Computed values

Crystal & Space group & Method & Remark & E_f [eV atom⁻¹] & expt. \\
\hline
YCuSnSe3 & Ama2 & optB88-vdW & doubtful: it includes the strain energy of another functional's geometry & -1.00 & - \\
Hf2Pt2Se7Te & Pm & SG4 & doubtful: it includes the strain energy of another functional's geometry & -0.76 & - \\
Co2Fe3 & C2/m & RPA@PBEsol & doubtful: it includes the strain energy of another functional's geometry & -0.05 & - \\
zinc-blende BeS & F-43m & HSE06+D3(BJ) & doubtful: it includes the strain energy of another functional's geometry & -1.27 & formation enthalpy = -1.22 eV/atom (298 K) \\